According to GFN1-xTB (tight binding), orthorhombic SnGeSi (Imm2, no. 44) (ε_[100] = +1%, uniaxial) has a strain energy Es of 0.598 meV/atom and a stress along the uniaxial loading direction (positive for tension) of 0.734 GPa.
According to CHGNet 0.3.0+D3(BJ) (machine-learned potential), GeSi2O6 (C2) (+1% biaxial strain in the (001) plane) has a strain energy Es of 0.514 meV/atom and a ⟨σ∥⟩ (tension positive) of 0.593 GPa.